TM run on (1 0 0)-oriented monoclinic Ga₅P₂As₂Sb surface (C2), 13.4 Å thick (remark: doubtful: it includes the strain energy of another functional's geometry) finished: surface energy = 1.03 J/m²
hybrid DFT (HSE06) run on (112̄0)-oriented trigonal Sr₂Ca₄La surface (P3m1), 9.7 Å thick finished: work function = 2.71 eV